Simulation summary

[PET-OMAD-S (machine-learned potential)] Hg4MgSeTe4 (space group R3m): cell volume per atom = 33.2 Å3/atom
[GGA-PBEsol] SrAuO2 (space group R-3m): cell volume per atom = 19.5 Å3/atom
[GGA-PBEsol] Ta3WNi2 (space group Fmm2): cell volume per atom = 14.9 Å3/atom
[GGA-PBEsol] Sr4AsSe2I (space group P2/m): cell volume per atom = 31.7 Å3/atom
[HSE03] GeSn6C (space group P3m1): cell volume per atom = 28.6 Å3/atom
[vdW-DF-cx] Cd2YPO6 (space group R-3): cell volume per atom = 11.3 Å3/atom
[r²SCAN] BaSrPdAg (space group Amm2), +1% isotropic strain within the (001) plane: cell volume per atom = 31.6 Å3/atom
[GGA-PBEsol] MoAu (space group Pmmn): cell volume per atom = 16.2 Å3/atom